DFT results

Calculations on the decomposition of surface-bound CH$_{3}$NCCH to surface-bound CH$_{2}$NCCH and hydrogen adatom on Ru(10$\bar{1}$1) with optB88-vdW//rev-vdW-DF2 (remark: not checked against measurements) yield a reaction energy with each species adsorbed separately of 0.05 eV.